First-principles data

When a neutral Mg antisite on the Zn site (Mg_Zn) (site 2 of 4) in Mg3Zn5O8 in Cm (32-atom cell, from the pure elements) is calculated with PBEsol (remark: doubtful: it includes the strain energy of another functional's geometry), the formation energy is -2.26 eV.
When a neutral O vacancy (site 3 of 4) in Sn2GeSiO8 in Cmm2 (24-atom cell, from the pure elements) is calculated with PBE, the formation energy is 3.78 eV.
When neutral H at an interstitial site (H_i) in RuIr in P-6m2 (36-atom cell, Ir-rich) is calculated with PBEsol, the formation energy is 0.58 eV.
When a neutral Au antisite on the Pd site (Au_Pd) in PdAuAg6 in P4/mmm (32-atom cell, from the pure elements) is calculated with PBEsol, the formation energy is 0.08 eV.